Simulation summary

With PET-OMAD-S (machine-learned potential), we obtain for Ta3AlC2 [P63/mmc] (+2% biaxial strain in the (0001) plane, other dimensions held) an E(ε) − E(0) of 14.17 meV/atom and an average of the two in-plane principal stresses (tension taken as positive) of 8.242 GPa.

Calculations on 1T-HfSe$_{2}$ with PET-MAD-S 1.6 (machine-learned potential) (remark: doubtful: it includes the strain energy of another functional's geometry) yield an E$_{form}$ of -1.5 eV per atom.

Calculations on ordered Hg$_{0.5}$Zn$_{0.5}$Se [P3m1] with Stillinger-Weber (force field) yield a G$_{VRH}$ of 22.50 GPa, a Hill-averaged Young's modulus of 59.88 GPa, a second-order elastic constant C$_{11}$ of 100.4 GPa, a second-order elastic constant C$_{12}$ of 47.18 GPa, a second-order elastic constant C$_{13}$ of 38.57 GPa and a second-order elastic constant C$_{33}$ of 84.49 GPa.

Calculations on HfNiGeSi [Pm] (+1.2% biaxial strain in the (001) plane) with GGA-PBE (remark: doubtful) yield an E(ε) − E(0) of 2.045 meV/atom.